First-principles data

diamond cubic Si (space group Fd-3m), interstitial Ni, in the growth that favours it most, with chemical potentials relative to the elements of -1.05 eV for Ni
functional: r2SCAN with HSE06 band edges
remark: a lower state may be missing; the defect may not keep this charge in a larger cell
formation energy (charge +3, Fermi level at VBM): 2.80 eV
formation energy (charge +2, Fermi level at VBM): 2.08 eV
formation energy (charge +1, Fermi level at VBM): 1.87 eV
formation energy (charge -1, Fermi level at VBM): 3.34 eV

clean tungsten (110) surface, full inhibitor layer of phenylphosphonic acid (bound by PhPO3H2 → PC6H6O3* + ½ H2), supercell area 1.48 nm², surface density 2.0 molecules per nm²
functional: optB88-vdW//r2SCAN+rVV10
remark: r2SCAN+rVV10 missed its lab check on layers' densities and losses
mean reaction energy, ΔE_rxn, per molecule: -4.55 eV
ΔEr of re-attaching the weakest-held molecule: -4.30 eV

B-doped layered hexagonal AlN (16.7% of cation sites, layers held flat), cell and ions relaxed to zero stress, single Al40B8N48 SQS cell
functional: r²SCAN
remark: not checked against measurements
energy referenced to the wurtzite polymorph: 298.4 meV per formula unit

the gas-phase dissociative ionization e⁻ + SnF4(py) → SnF3(py)⁺ + F + 2 e⁻, py: pyridine
functional: ωB97M-V//ωB97X-D3(BJ)
remark: not checked against measurements
minimum energy thermochemically required for the reaction at 0 K: 11.81 eV

amorphous oxide with a metal composition of In:Ga:Zn = 2:1:1, O atom (bonded to 2 Ga and 2 Zn; 2.73 Å from the defect) at an O vacancy (charge +2; the missing O was bonded to 2 Ga and 1 Zn; nearest metals Zn at 2.0 Å, Ga at 2.2 Å, Ga at 2.3 Å, Ga at 2.5 Å and Ga at 3.3 Å)
functional: LAK on r2SCAN geometries
remark: such values missed their lab check; a learned potential made the glass
¹⁷O quadrupolar coupling constant C_Q: 2.99 MHz

low-cristobalite SiO2 (101) facet terminated by single silanols at 4.9/nm², N atom (in C6H19N3Sb; bonded to 2 C and Sb) of reacted Sb(NMe2)3 (turned into C6H19N3Sb (with H from the slab, on O)), adsorbed at a surface density of 0.61 × 10¹⁴ per cm²
functional: r2SCAN+rVV10
remark: other products may be lower
shortest N–C bond length: 1.44 Å
longest N–C bond length: 1.45 Å
N-Sb bond distance: 2.09 Å
Δz above the uppermost heavy atom of the adsorbate-free surface: 4.1 Å

clean (001) surface of GaAs in the c(4×4)β structure, reaction Al(CH3)3(g) → Al(CH3)2* + CH3* (dissociative adsorption) at the two atoms of one dimer (bare As and bare As), the block's central dimer, A_cell = 1.28 nm²
functional: transition-state theory on rev-vdW-DF2//r2SCAN+rVV10
remark: r2SCAN+rVV10 missed its lab check on barriers
log10 of the reaction rate per free site in s⁻¹ from the gas at 1 Torr and 400 °C: -7.1
log10 of the reaction rate per free site in s⁻¹ from the gas at 1 Torr and 550 °C: -5.7
log10 of the reaction rate per free site in s⁻¹ from the gas at 1 Torr and 700 °C: -4.8
log k (base 10, s⁻¹) referenced to the adsorbed state, T = 400 °C: 1.2
log k (base 10, s⁻¹) referenced to the adsorbed state, T = 550 °C: 3.2
log k (base 10, s⁻¹) referenced to the adsorbed state, T = 700 °C: 4.6

SiO2/Si3N4 interface, N atom (bonded to 4 Si at 1.79 to 1.83 Å; 1.8 Å from the defect's centre; 5.6 Å into the amorphous Si3N4 from the interface) at a Si dangling bond (backed by three N) (charge +1; 6.4 Å into the amorphous Si3N4 from the interface) in a stack
functional: HSE
remark: one small model of the interface
IAO atomic charge of nitrogen in the electronic ground state: -1.04 e

SiF4 adsorbed on Ru(0001)
functional: rev-vdW-DF2
ΔZPVE on adsorption: 0.01 eV
net atoms-in-molecules (AIM) charge of the adsorbate: -0.08 e
ΔΦ upon adsorption (1 adsorbate per 1.02 nm²): -0.09 eV
maximum harmonic vibrational wavenumber of the adsorbate: 981 cm⁻¹

chlorinated rutile TiO2(110) (2.6 terminal Cl/nm², 2.6 bridging Cl/nm²), etch step *TiCl2 + *O + HF(g) + HF(g) → *TiCl2-F + *O-H + HF(g) (HF splitting its H-F bond over TiCl2 and O, with a second HF as the proton's relay), initial bonds (Å) of one Ti at the site: O 1.83, O 1.84, O 1.96, O 2.01, Cl 2.47, Cl 2.50, cell area (nm²): 1.15
functional: ωB97M-V//r2SCAN+rVV10
remark: not checked against measurements; includes the strain of a crowded layer; other bonds change too; sensitive to the slab's thickness; the product isn't quite the equation's
reaction energy at infinite separation of both reactants and products: -0.57 eV
energy of the adsorbed product state with respect to the separated reactants: -1.55 eV
product desorption energy: 0.98 eV

wurtzite gallium(III) nitride, Re_Ga, total spin moment of 2 μB in the +2 charge state and 1 μB in the +1 charge state
functional: r²SCAN
remark: such barriers missed their lab check, and real ones can be far lower
electron capture barrier from Marcus theory (initial charge state +2): 0.02 eV
classical thermal barrier for hole capture from the 1D configuration-coordinate model, starting charge state +1: 0.58 eV
Marcus barrier for hole capture in charge state +1: 0.60 eV

clean (0001) facet of α-phase Al2O3, ordered monolayer of the amine C18H39N (R-NH2 → RNH2*, R = octadecyl), 1-molecule cell, 5.11 molecules/nm²
functional: BEEF-vdW on rev-vdW-DF2 geometries
remark: not checked against measurements
energy change per molecule on reaction of the gas with the uncoated surface (negative if energy is released): -2.13 eV